Computed values

the Nb8V2Mo(001) surface (C2/m) (10.6 Å film) was studied in r²SCAN, where its avg. NN distance r_NN equals 2.612 Å, its separation of the film's two opposite outermost atomic planes equals 9.688 Å and its minimum interatomic distance equals 2.456 Å. Within OFR2, a neutral H interstitial in HfSnS2Te2 (P-3m1) (24-atom cell) is found to have a density of states N(E) averaged over approximately E_F ± 0.4 eV of 0.256 states/eV per atom. Within GGA-PBEsol, the Sc4Ir2Rh(0001) surface (R-3m) (7.3 Å film) is found to have a computed band gap of 0.0 eV. Within r2SCAN+D3(BJ)-ATM, F-site O (O_F) (3-fold site) in Na2ThF6 (P321) (1 in 18) (remark: doubtful) is found to have a computed largest spacing between adjacent energy levels near the Fermi level of 3.694 eV. Mg2MnGaN4 (Pmn21) was studied in HISS, where its electron effective mass m* equals 0.80 m_0. Within DFT-LDA, a neutral Ga antisite on the In site (Ga_In) (next to 1 In and 3 S) in InGaSTe (Pm) (32-atom cell) is found to have a computed largest spacing between adjacent energy levels near the Fermi level of 0.805 eV and a computed energy separation between the highest filled and lowest empty states of 0.805 eV. CrZn4 (I4/m) was studied in HSE, where its density of states N(E) averaged over approximately E_F ± 0.2 eV equals 0.235 states/eV per atom, its spin polarisation near the Fermi level equals -20.98 % and its highest spin magnetic moment among all atomic sites equals 3.942 Bohr magnetons. Within r²SCAN, CsRbNaYCl6 (F-43m) is found to have a cell volume per atom of 30 Å³/atom. Within r2SCAN+D3(BJ), a nanosheet of In3Ga5Se4S4 (Pm) (2 layers) is found to have an energy of cleavage of 0.3 J/m2. Within r²SCAN, the BaIrPdO6(11-20) surface (P312) (10.5 Å film) is found to have a density of states N(E) averaged over approximately E_F ± 0.2 eV of 0.302 states/eV per atom, a spin polarisation near the Fermi level of 42.20 % and a highest spin magnetic moment among all atomic sites of 0.525 Bohr magnetons. Within HSE, the (11-20) surface of KCdBiCl6 (P312) (10.4 Å film) is found to have an IP of 8.0 eV. La6NbO12 (R-3) was studied in optPBE-vdW, where its density of states N(E) averaged over approximately E_F ± 0.4 eV equals 0.898 states/eV per atom. A (100)-oriented slab of HfMn2P2 (about 8 Å thick (on the ordered crystal's own axes)) was studied in r²SCAN, where its density of states N(E) averaged over approximately E_F ± 0.2 eV equals 0.668 states/eV per atom, its spin polarisation near the Fermi level equals -43.70 % and its highest spin magnetic moment among all atomic sites equals 3.381 Bohr magnetons. A neutral Se vacancy (V_Se) in Rb2CoSe2 (Ibam) (30-atom cell) was studied in HISS (remark: not the ground state), where its computed largest spacing between adjacent energy levels near the Fermi level equals 1.866 eV, its computed energy separation between the highest filled and lowest empty states equals 1.866 eV, its net μ_spin per cell equals 16 Bohr magnetons and its highest spin magnetic moment among all atomic sites equals 2.641 Bohr magnetons. Within vdW-DF, the Li6S2Se(101) surface (I4/mmm) (11.9 Å film) is found to have an IP of 5.1 eV. CsRbHgF6 (P3m1) was studied in DFT-LDA (remark: doubtful: the average over energy may be far from the value at the Fermi level itself, and can even change the other way), where its density of states N(E) averaged over approximately E_F ± 0.4 eV equals 0.602 states/eV per atom. Within HSE, a sheet of CrSeBr (Pmmn) (1 layer) is found to have a highest spin magnetic moment among all atomic sites of 3.139 Bohr magnetons. Al-site Ga (Ga_Al) (site 1 of 2) in MgFeRh4Al2 (P4/mmm) (1 in 8) was studied in PBEsol+DMFT, where its largest screened d-shell local moment in the paramagnetic phase equals 2.985 Bohr magnetons and its instantaneous d-shell moment (maximum over sites) equals 3.117 Bohr magnetons. P-site Ge (Ge_P) (site 3 of 3) in In7P6As (Imm2) (1 in 12) was studied in GGA-PBEsol, where its substitution energy equals 1.4 eV. Within HSE06+D3(BJ), TiPt3SSe7 (Cm) is found to have a computed largest spacing between adjacent energy levels near the Fermi level of 0.313 eV and a computed energy separation between the highest filled and lowest empty states of 0.313 eV. Within r²SCAN, In3GaTeSe2S (Pm) is found to have a directional harmonic mean hole mass ⟨1/m_h*⟩⁻¹ of 0.272 m_0. Ga-site Zn (Zn_Ga) in lacunar spinel Mo4GaSe8 (1 in 4) was studied in r2SCAN+rVV10, where its substitution energy equals 0.3 eV. Within SG4, Cu-site Si (Si_Cu) in orthorhombic copper germanium selenide (1 in 10) (remark: doubtful: the average over energy may be far from the value at the Fermi level itself, and can even change the other way) is found to have a density of states N(E) averaged over approximately E_F ± 0.4 eV of 0.200 states/eV per atom. Within r2SCAN+D3(BJ), Ti-site Ta (Ta_Ti) in TiSnSe4 (P-3m1) (1 in 6) is found to have a computed energy separation between the highest filled and lowest empty states of 0.000 eV. The neutral Ca self-interstitial (Ca_i) in CaRuPtSi2 (I-4m2) (25-atom cell, from the pure elements) was studied in HSE (remark: doubtful: it includes the strain energy of another functional's geometry), where its formation enthalpy equals 5.3 eV. Within DFT-LDA, P-site Te (Te_P) (next to 2 Ga and 2 In) in ordered In0.6Ga0.4P (I-4m2) (10% Te) is found to have a computed largest spacing between adjacent energy levels near the Fermi level of 0.559 eV and a computed energy separation between the highest filled and lowest empty states of 0.000 eV. Within GGA-PBEsol, Ti-site Ga (Ga_Ti) in Ba3HfTi2O9 (P-3m1) (1 in 6) is found to have a highest spin magnetic moment among all atomic sites of 0.049 Bohr magnetons. Within GGA-PBEsol, the (001) surface of Y2RhAl4Ge2 (I4/mmm) (9.8 Å film) is found to have a workfunction of 2.8 eV. Within GGA-PBEsol, Si-site Al (Al_Si) (next to 9 Ir and 1 Ni) in Ir3NiSi2 (Pmc21) (1 in 8) is found to have a density of states N(E) averaged over approximately E_F ± 0.4 eV of 0.581 states/eV per atom. Within BEEF-vdW, a (001)-oriented surface of strontium tellurate (SrTeO4) (P2/c) (10.6 Å film) is found to have a surface energy γ of 0.6 J/m2. Within revTPSS, a nanosheet of CuC2NH2Br (P-1) (2 layers) is found to have an IP of 4.4 eV. A nanosheet of Ta2W2O11 (R-3m) (1 layer) was studied in HSE06+D3(BJ), where its IP equals 10.1 eV.